Computed values

zirconium nitride fluoride (P2_1/m) was studied in HSE06 with spin-orbit coupling where it matters, at 300 K, where its density-of-states mass of the holes in HSE06 equals 1.23 mₑ.